First-principles data

1. Zr2GaSi (space group Amm2, #38): r2SCAN meta-GGA formation energy -0.9 eV per atom
2. TiFeSi (space group P-62m, #189): r2SCAN meta-GGA formation energy -0.6 eV per atom
3. ScGaBr4 (space group C2/m, #12): r2SCAN+rVV10 formation energy -1.4 eV per atom
4. Mg3NiIr2 (space group Cmmm, #65): r2SCAN meta-GGA formation energy -0.3 eV per atom
5. Er3Ni6Al2 (space group Im-3m, #229): r2SCAN meta-GGA formation energy -0.6 eV per atom
6. CrVSe5 (space group P2_1/m, #11): r2SCAN+rVV10 formation energy -0.6 eV per atom
7. V6CoRu5 (space group Immm, #71): r2SCAN meta-GGA formation energy -0.3 eV per atom
8. Y2SiSe (space group C2/c, #15): r2SCAN meta-GGA formation energy -1.5 eV per atom
9. Zr6MnS2 (space group P-62m): r2SCAN meta-GGA formation energy -0.7 eV per atom
10. LaRh3Zn2 (space group P6/mmm, #191): r2SCAN meta-GGA formation energy -0.6 eV per atom
11. LaMg2MnN4 (space group Pmn2_1, #31): r2SCAN meta-GGA formation energy -0.9 eV per atom
12. C13H3BBr6F2N2S (space group P-1, #2): r2SCAN+rVV10 formation energy -0.2 eV per atom